| Crystal | Case | Method | Remark | Minimum bond distance r_min(Co–Co) [Å] | Largest bond length d(Co–Co) [Å] | Co–S(ads) bond length [Å] |
|---|---|---|---|---|---|---|
| clean Co(0001) | surface Co atom (bonded to 9 Co, and to S of the adsorbate; 0.1 Å above the adsorbate-free surface's top heavy atom; one of 3 alike) beside reacted EtSH (split into C2H5S (on Co) and H (on Co)), adsorbed at a surface density of 1.19 × 10¹⁴ per cm² | r2SCAN+rVV10 | other products may be lower | 2.40 | 2.59 | 2.19 |